PBEsol+D3(BJ) gives a 2D sheet of rhombohedral tin sesquiselenide (space group R3̄m) (thickness of 3 layers) a work function of 4.91 eV. HSEsol gives hexagonal Mo₂Ga₂C (space group P6₃/mmc) a density of states within about 0.4 eV of the Fermi level of 0.309 states/eV per atom. r2SCAN+rVV10 gives tetragonal Sc₃BC₃(110) (space group P4/mmm) (film thickness 11.7 Å) a surface energy of 1.46 J/m². HISS predicts that rhombohedral YNi₄ZnSn₂(112̄0) (space group R3̄m) (film thickness 10.5 Å) has a density of states within about 0.2 eV of the Fermi level of 0.358 states/eV per atom. HSE06+D3 gives a 2D sheet of monoclinic W₂MoS₄Te₂ (space group Cm) (1L) (remark: doubtful) an ionization energy of 5.12 eV. r2SCAN+rVV10+SOC gives monoclinic Ag₂CuIn₄(001) (space group C2/m) (film thickness 10.8 Å) a work function of 4.08 eV. MS2 predicts that V substituting for Ta in M'-LuTaO4 (space group P2/c) (1 in 4) has a calculated widest gap near the Fermi level of 2.575 eV and a calculated gap between filled and empty levels of 2.575 eV. DFT (PBEsol) gives tetragonal CaRuAsF (space group P4/nmm) a formation energy of -1.88 eV per atom.